We ran r²SCAN on Fe12NiGe3 (Pm-3m) and found that its CIE 1976 lightness is 81, its a* coordinate in CIELAB color space is -4, its b* is 4 and its C* (CIELAB color) is 6.